First-principles data

formula; space group; case; theory; result
rhombohedral SiSn; R-3m; Al-on-Sn substitution (Al_Sn), 25% Al-doped; GGA-PBEsol; "length of lattice vector a 4.039 Å; lattice parameter c 21.43 Å; avg. dopant–NN distance (4 neighbors) 2.595 Å; relative variation of the volume per atom -5.498 %"
tetragonal Tl6Sb5Bi; P-4m2; -; GGA-PBE; "length of lattice vector a 4.825 Å; lattice parameter c 20.53 Å"
tetragonal tungsten digermanide; I4/mmm; Ta-on-W substitution (Ta_W), 11.1% Ta-doped; GGA-PBE; "length of lattice vector a 3.348 Å; lattice parameter c 8.312 Å; avg. dopant–NN distance (10 neighbors) 2.754 Å; relative variation of the volume per atom 0.705 %"
Si2CGe; Pmn21; -; GGA-PBEsol; "length of lattice vector a 3.381 Å; lattice constant b 7.146 Å; lattice parameter c 4.867 Å; density 3.977 g/cc; mean nearest-neighbor separation 2.016 Å; minimum interatomic distance 1.908 Å"